Simulation summary

- rhombohedral Sb (R-3m), (0001) surface, 14.7 Å film: PW91+SOC (remark: doubtful) electronic DOS in a window of about ±0.2 eV centered on the Fermi energy 0.126 states/eV per atom
- Ru₂Si (Pnma), (100)-oriented surface, 10.5 Å film: r2SCAN electronic DOS in a window of about ±0.2 eV centered on the Fermi energy 0.779 states/eV per atom
- CuAl2-type Ta₂Ni: LDA electronic DOS in a window of about ±0.2 eV centered on the Fermi energy 1.014 states/eV per atom
- Li₂AuGa (F4̄3m), (110)-oriented surface, 4.4 Å film: r2SCAN electronic DOS in a window of about ±0.2 eV centered on the Fermi energy 0.213 states/eV per atom
- 211 MAX phase vanadium aluminum carbide, (101̄0)-oriented surface, 12.5 Å film: r2SCAN electronic DOS in a window of about ±0.2 eV centered on the Fermi energy 0.667 states/eV per atom
- NiCu, film with its surfaces parallel to the (001) planes, about 8 Å thick ({311} on the underlying cubic axes), with Ag for the outermost Cu: r2SCAN electronic DOS in a window of about ±0.2 eV centered on the Fermi energy 0.797 states/eV per atom, spin polarization near the Fermi level -60.02 %, highest spin magnetic moment among all atomic sites 0.585 μ_B
- rocksalt yttrium monoselenide (Fm3̄m), (001)-oriented surface, 8.5 Å film: optB86b-vdW electronic DOS in a window of about ±0.2 eV centered on the Fermi energy 0.406 states/eV per atom
- delta′-dititanium nitride, (001)-oriented surface, 6.6 Å film: r2SCAN electronic DOS in a window of about ±0.2 eV centered on the Fermi energy 0.565 states/eV per atom
- lithium iron(III) oxide (I4₁/amd), (001)-oriented surface, 6.1 Å film: PBEsol electronic DOS in a window of about ±0.2 eV centered on the Fermi energy 0.405 states/eV per atom, spin polarization near the Fermi level -38.61 %, highest spin magnetic moment among all atomic sites 3.476 μ_B
- BaAlSi (P6̄m2), (112̄0)-oriented surface, 6.4 Å film: LDA (remark: doubtful) electronic DOS in a window of about ±0.2 eV centered on the Fermi energy 0.429 states/eV per atom
- Ti₃CN₂ (Immm), (001)-oriented surface, 18.0 Å film: r2SCAN electronic DOS in a window of about ±0.2 eV centered on the Fermi energy 0.358 states/eV per atom
- InVO₃ (Pnma), (001)-oriented surface, 7.8 Å film: PBEsol electronic DOS in a window of about ±0.2 eV centered on the Fermi energy 0.371 states/eV per atom, spin polarization near the Fermi level 91.99 %, highest spin magnetic moment among all atomic sites 1.304 μ_B